Within r2SCAN, Li2N9Na (No. 12) is found to have a mean distance from Li to its 6 nearest neighbours of 2.268 Å and a mean distance from Na to its 6 nearest neighbours of 2.442 Å.